Calculated properties

## Al9O in P3m1
r2SCAN+rVV10 results
density: 2.90 g/cm^3
energy relative to competing phases: 106 meV/atom
cohesion energy: 4.11 eV per atom
total density of states (TDOS) at EF: 0.30 per eV per atom

## NbSnB in Cmcm
r2SCAN+rVV10 results
magnetic moment: 0.0 μ_B/atom